First-principles data

- CaSnPb3S5 [Imm2]: HSE06 (remark: doubtful: the cell and its end members may not have kept one structure) ΔH_mix relative to CaPb4S5 (Immm) and CaSn4S5 (Immm) 3.670 meV/atom
- AlNbO4 [Pnc2], +0.8% uniaxial deformation along [100]: TM strain energy 0.561 meV/atom, longitudinal stress in uniaxial tension (+) or compression (−) 2.486 GPa
- Nb4Ni [Fmmm], under an applied pressure of 12 GPa: r2SCAN (remark: without LO-TO splitting) highest phonon wavenumber at q = 0 (without LO–TO splitting) 274 cm⁻¹
- BaGeO3 [R-3], biaxial ε∥ = +0.5%, (11-20) plane: HISS calculated band gap 5.97 eV
- Ga2AlIn2Sb5 [R3m]: PET-OMat-S (machine-learned potential) (remark: without LO-TO splitting) highest phonon wavenumber at q = 0 (without LO–TO splitting) 301 cm⁻¹
- CsMgTlF4 [I4mm]: PET-MAD-S 1.6 (machine-learned potential) atomic volume 17.7 A^3/atom
- RbRhSe2 [R-3m]: PET-OMat-S (machine-learned potential) C44 24.20 GPa, Hill-averaged Poisson ratio 0.272, longitudinal acoustic velocity (polycrystalline average) 3.817 km s⁻¹, vt (polycrystal) 2.136 km s⁻¹, θD from elastic constants 243.3 K
- K2AgI2Br [Immm], at the lattice parameters of K2NaI2Br: PBEsol wavenumber of the lowest-lying optical phonon at the Brillouin zone centre (negative if imaginary) -60.61 cm⁻¹, ⟨ε∞⟩ 3.607, static refractive index n(0) averaged over directions 1.899
- Mg3STe2 [P-3m1], -1% biaxial strain in the (10-10) plane: HSE06 (remark: without LO-TO splitting) highest phonon wavenumber at q = 0 (without LO–TO splitting) 312 cm⁻¹
- MgCdGe2As4 [I-4]: PET-OMat-S (machine-learned potential) wavenumber of the lowest-lying optical phonon at the Brillouin zone centre (negative if imaginary) 50.95 cm⁻¹
- GaInB3As5 [Cm]: MACE-MPA-0 (machine-learned potential) atomic volume 18.2 A^3/atom
- AlTe [F-43m]: LDA DOS near EF (about ±0.2 eV) 1.103 states/eV per atom, Fermi-surface average of vF 4.818 10⁵ m/s, structural energy difference relative to the R3m form 458.5 meV/atom
- NbMoCN [R3m]: TM ΔHf -0.53 eV atom⁻¹
- LuTaSe4 [P2/c]: r2SCAN calculated band gap 0.77 eV
- Zn2HgPI3 [Pm]: HSE06 atomic volume 34.2 A^3/atom
- SnTiGe2Te2 [P4mm], +2.4% uniaxial deformation along [001]: PBEsol strain averaged over the two transverse directions -0.735 %
- BaCaAg2Sn2 [C2]: BLYP (remark: doubtful: it includes the strain energy of another functional's geometry) ΔH_mix relative to BaAgSn (Imm2) and CaAgSn (Imm2) 12.32 meV/atom
- HfTiSe2Te2 [P3m1], at the lattice parameters of HfZrSe2Te2: LDA DOS near EF (about ±0.2 eV) 0.366 states/eV per atom
- Mn2AsPSe8 [P-1]: r2SCAN (remark: doubtful: it includes the strain energy of another functional's geometry) ΔH_mix relative to MnAsSe4 (C2/m) and MnPSe4 (C2/m) 1.321 meV/atom
- YHf2B6 [P6/mmm]: r2SCAN DOS near EF (about ±0.2 eV) 0.155 states/eV per atom
- TiAg [Pmma], +2.4% (010) biaxial strain, out-of-plane dimension fixed: r2SCAN DOS near EF (about ±0.2 eV) 0.744 states/eV per atom, Fermi-surface average of vF 3.925 10⁵ m/s, degree of spin polarisation around EF -0.40 %, maximum spin magnetic moment on a single atom 1.234 μ_B, mean in-plane normal stress in the tension-positive convention 5.403 GPa
- Na2PdH6 [Fm-3m], +2% uniaxial deformation along [001]: HSE06 calculated minimum direct energy gap 4.638 eV
- Nb5Mo3 [P4/mmm]: LDA DOS near EF (about ±0.2 eV) 0.756 states/eV per atom
- alpha-TiPt: r2SCAN (remark: without LO-TO splitting) highest phonon wavenumber at q = 0 (without LO–TO splitting) 256 cm⁻¹